β-Si$_3$N$_4$(0001) with 6.0 OH/nm² and 6.0 NH/nm², reaction O-H* + HfCp2Me2 → O-Hf(C5H5)2Me* + CH4 (HfCp2Me2 = bis(cyclopentadienyl)dimethylhafnium), 1.50 nm² cell, gas at 10 Pa | transition-state theory on optB88-vdW//r2SCAN+rVV10 (remark: not checked against measurements; the slab has a lower form) | E$_A$ (Arrhenius) for volatile product desorption at 250 °C 0.14 eV | 250 °C desorption rate constant of the gaseous product, as log10(k/s⁻¹) 11.9
the aqueous cleavage of the Ti-N bond of Ti(OH)3-NHTi(OH)3 (a cluster model of the oxidised surface of a nitride of Ti) by HF with H3O⁺, 3 further explicit waters, etchant at 1 mol/L, its parts already together, a path on which the metal first binds the new group | ωB97M-V/C-PCM//B3LYP-D4 (remark: this method missed its lab check; includes the metal's uptake of water; the metal may hold too few waters; forms with a further bridge, which can be much lower, were left out) | relative Gibbs energy of the pre-reactive complex (25 °C, separated reactants as zero) -74.7 kJ/mol | free energy of the Ti–F bond-forming transition state TS1 relative to the isolated reactants at 25 °C -57.2 kJ/mol | relative Gibbs energy ΔG of the intermediate (bond uncleaved, incoming non-water group bound to the metal, 25 °C, separated reactants as zero) -110.2 kJ/mol | ΔG of TS2 vs. separated reactants (Ti–N cleavage, 25 °C) -103.0 kJ/mol | product-complex free energy at 25 °C, referenced to the free reactants -160.2 kJ/mol
wz-GaN with a cation-site Gd concentration of 8.33%, (0001) film at +3% biaxial strain, one quasi-random Ga44Gd4N48 cell, lowest unconstrained path found for polarization reversal in 48 formula units | PBEsol (remark: not checked against measurements) | switching barrier E$_b$ 81.2 meV per formula unit
the gas-phase dissociation SiH3(OMe) → SiH3 + OCH3 | r2SCAN-D4//ωB97X-D3(BJ) (remark: not checked against measurements) | ΔE$_{diss}$(0 K) 4.34 eV
gas-phase dissociation Cu(CNMe)⁻ (in loosely held pieces) → Cu⁻ + CNMe, CNMe: methyl isocyanide | ωB97M-V//ωB97X-D3(BJ) (remark: not checked against measurements) | energy change on dissociation at 0 K 0.45 eV
polar orthorhombic (Pca21) HfO2 with Lu on 18.8% of the cation sites and compensating vacancies on 4.69% of the O sites, stress-free, one quasi-random Hf26Lu6O61 cell | r2SCAN+rVV10 (remark: not checked against measurements; the polar phase is strongly distorted; a more distorted form of the stress-free polar phase is lower) | direction-averaged optical permittivity 4.55
a-GaZnO (Ga:Zn = 5:1), Ga atom (neighbours O at 1.89, 1.90 and 1.99 Å; nearest metal Ga at 2.97 Å; 1.96 Å from the defect) with the most spin in its sphere at an O vacancy holding one H (charge 0; as H on metal; the missing O was bonded to 2 Ga and 1 Zn; nearest metals Ga at 1.9 Å, Ga at 2.0 Å, Zn at 2.3 Å, Ga at 3.2 Å and Ga at 3.3 Å) | r2SCAN (remark: not checked against measurements; a learned potential made the glass; it may ionize in a larger cell; this method's Ga and In couplings were 30 to 70% too small in two measured radicals; the isotropic part lacks core polarization; this form is never the stable one in HSE06) | Fermi contact term of the ⁶⁹Ga nucleus 4788 MHz | ⁶⁹Ga principal hyperfine coupling (smallest in magnitude) 4706 MHz | gallium-69 principal hyperfine parameter A of intermediate magnitude 4707 MHz | gallium-69 principal hyperfine parameter A of largest magnitude 4951 MHz
substitutional B on the W site in amorphous W$_2$N, mean over sites | RPBE on r2SCAN geometries (remark: not checked against measurements; a learned potential made the glass; some hops end in hardly any well; some hops don't start from their lowest state; sites were chosen for an easy hop of the host's atom) | jump barrier into an adjacent tungsten vacancy 1.60 eV